Calculated properties

| Compound | Space group | Case | Theory | Surface energy γ [J/m2] |
|---|---|---|---|---|
| SrCa(SO4)2 | P-1 | (010) surface | DFT-r2SCAN | 0.33 |
| AgCdGaTe3 | Cm, #8 | (112) surface plane | r2SCAN+rVV10 | 0.39 |
| ZnBe2S3 | Cc, #9 | (110) surface plane | DFT-r2SCAN | 0.61 |
| TiAl2Si | I-4m2, #119 | (112) surface plane | DFT-r2SCAN | 1.37 |
| Nb2Ag2Hg7Pb5S4 | Pm, #6 | (001) surface plane, alternative termination | DFT-r2SCAN | 0.27 |
| CsNO3 | Pnma, #62 | (111) surface plane | r2SCAN+rVV10 | 0.26 |
| Mn3Fe | Pmmm | (012) surface | DFT-r2SCAN | 1.92 |
| Pd9Au2Hg2InSb2 | Amm2, #38 | (001) surface plane | DFT-r2SCAN | 0.76 |
| Al2SiSe | R32 | (01-11) surface | DFT-r2SCAN | 0.48 |
| AgTaO3 | R-3c, #167 | (01-18) surface plane | r2SCAN+rVV10 | 1.28 |
| Ag2BiF5 | Pnma, #62 | (101) surface plane | DFT-r2SCAN | 0.34 |
| MgBeTe2 | I-42d, #122 | (114) surface plane | r2SCAN+rVV10 | 0.65 |